First-principles data

DFT-PBEsol gives Zr substituting for Hf in Hf2MnCo3 (space group P63/mmc) (1 in 12) (remark: not the ground state) a substitutional energy of 0.2 eV.

DFT-r2SCAN gives the Cu2HgSeSiTe3 (010) surface (space group Cm, no. 8) (t_film = 8.5 Å) a mean nearest-neighbour (NN) spacing of 2.452 angstrom, a film thickness (nucleus to nucleus) of 8.580 angstrom and a closest atom–atom distance of 2.271 angstrom.

DFT-HSE06 predicts that a neutral missing C atom (V_C) in CFe3Ti (space group Pm-3m, no. 221) (35-atom supercell, elemental reference states) (remark: doubtful: it includes the strain energy of another functional's geometry) has a defect formation enthalpy ΔHf of 1.0 eV.

DFT (LDA) predicts that a Sn-on-As substitution (Sn_As) (site 3 of 5) in ordered In0.75Ga0.25As0.625Sb0.375 (space group Pm, no. 6) (1 of 10 replaced) (remark: doubtful: it includes the strain energy of another functional's geometry) has a substitutional energy of 0.8 eV.

DFT-r2SCAN gives TiRh4ZnInGa (space group I-4m2) a cell volume per atom of 14 Å3/atom.

DFT-PBEsol predicts that neutral antisite As on the Cu sublattice (As_Cu) (4-fold site) in As4AuCu3La2 (space group P-4m2, no. 115) (supercell of 40 atoms) has a mean outward relaxation of the nearest neighbours around the defect of 0.282 angstrom and a displacement d_max of the most displaced host atom of 0.290 angstrom.

DFT-HSE06 gives the (010) surface of CaCuIn2 (space group Cmcm) (16.0 Å film) a density of states within about 0.2 eV of the Fermi energy of 0.268 states/eV per atom.

DFT-HSE06 gives a Cr-on-Nb substitution (Cr_Nb) in NbPt2 (space group Immm, no. 71) (1 of 9 replaced) (remark: doubtful) a net μ_spin per cell of 1.931 μB.